Simulation summary

- Hg₅ZnS₂Te₄ (P3m1): r²SCAN formation energy per atom -0.23 eV atom⁻¹
- stannite Cu2HgGeS4 (I-42m): PET-OMAD-S (machine-learned potential) formation energy per atom -0.34 eV atom⁻¹
- Y3N2 (R-3m): rVV10 formation energy per atom -1.42 eV atom⁻¹
- RhHf (Cmcm): HSE06 (remark: doubtful: it includes the strain energy of another functional's geometry) formation energy per atom -1.04 eV atom⁻¹; vs measured: RhHf (phase not stated): formation enthalpy = -191.6 kJ/mol, or -0.9929 eV/atom (standard enthalpy, calorimetry at 1400 K, high-temperature mixing calorimetry)
- CrVB (Ima2): PET-OMat-S (machine-learned potential) formation energy per atom -0.47 eV atom⁻¹
- AlPd₂Zr₂Sb (I4̄2d): HSE06 formation energy per atom -0.95 eV atom⁻¹
- Zn₂Sn₂Se₃Te (Cm): LDA (remark: doubtful: it includes the strain energy of another functional's geometry) formation energy per atom -0.34 eV atom⁻¹
- CdMg₃Se₄ (Cmmm): HSE06 formation energy per atom -1.19 eV atom⁻¹
- Hf₂Ga₂O₇ (C2/m): SevenNet-l3i5 (machine-learned potential) formation energy per atom -2.57 eV atom⁻¹
- Al2Se2S (Cm): PET-MAD-S 1.6+D3(BJ) (machine-learned potential) formation energy per atom -1.09 eV atom⁻¹
- HgAu₂Cl₂Br₂ (C2): PBEsol formation energy per atom -0.30 eV atom⁻¹
- ZnCd₃S₂Te₂ (Pmm2): r²SCAN formation energy per atom -0.67 eV atom⁻¹